Simulation summary

## orthorhombic Rb₂Au₃ (space group No. 71)
DFT-r2SCAN results
density: 8.68 g/cm³
energy above competing phases: -35 meV/atom
cohesive energy: 2.69 eV/atom
states at Fermi level: 0.19 per eV per atom